{"formula": "tetragonal AuZrP2", "sg": "P4/nmm", "case": "constrained to the CuZrP2 lattice", "xc": "DFT-r2SCAN", "mean distance to the nearest neighbour [Å]": 2.596, "mean distance from the Au site to its 8 nearest neighbours [Å]": 2.601}
{"formula": "PtV2Ge4", "sg": "R-3m", "case": "on the lattice of PtNi2Ge4", "xc": "DFT-r2SCAN", "mean distance to the nearest neighbour [Å]": 2.461, "mean distance from the V site to its 8 nearest neighbours [Å]": 2.492}